Calculated properties

compound; space group; case; theory; remark; result
Cl₂S₂U; R3̄m, #166; -; r2SCAN+D3(BJ); doubtful; electron effective mass m* 5.22 m0
La₂Pd₉Zr; P4/mmm, #123; neutral vacant La site, 24-atom supercell; vdW-DF-cx; -; DOS within ~0.4 eV of EF 0.497 states/eV per atom
CaCuSb; P63/mmc; (11-20) surface, 6.6 Å film; DFT (PBEsol); -; surface formation energy 1.03 J/m^2
AgAl₂Co(100); I4̄m2, #119; t_film = 9.1 Å; DFT-LDA; doubtful; DOS within ~0.2 eV of EF 0.644 states/eV per atom
Cd₄MgO₅(001); I4/m, #87; t_film = 9.2 Å; HSE06 hybrid DFT; -; electron affinity 3.89 eV
B2 NiAl; Pm-3m; Cd substituting for Ni, 1 in 16; BEEF-vdW; -; energy of substitution 2.75 eV
BCo₂Fe(010); Pnma, #62; t_film = 13.0 Å; r2SCAN meta-GGA; -; magnetization M 1.43 μB/atom
ZrFe2Al; Immm; -; HSEsol; doubtful: the cells may be in different spin or electronic states, so their differences needn't come from the stated change; magnetization M 1.30 μB/atom